DFT results

one NH3 molecule on free-standing monolayer h-BN with a four-atom hole (one N and its three neighbours) whose 6 rim atoms are replaced by O (in its physisorption well) was studied in r2SCAN+rVV10, where its minimum distance between N of the molecule and O of the sheet equals 3.07 Å, its longest N-H bond length in the molecule equals 1.018 Å, its maximum displacement d_max of any atom in the sheet equals 0.17 Å and its total magnetic moment equals 0.00 μ_B.